DFT results

1. In2S3 in P21/m: r2SCAN meta-GGA ⟨q_Bader⟩(In) 1.39 e, ⟨q_Bader⟩(S) -0.93 e
2. SiP in C2/m: r2SCAN+rVV10 single-crystal elastic constant C46 21.5 GPa
3. Rb2NaLuI6 in Fm-3m: r2SCAN+rVV10 max. NQR freq. (I) 76.2 MHz
4. monoclinic Ir2Zn5 in C2/c: r2SCAN meta-GGA volume-normalized absorption cross section of a small nanosphere in water (400–700 nm) 17 μm²/μm³, volume-normalized absorption cross section of a small nanosphere in water (700–1350 nm) 4.9 μm²/μm³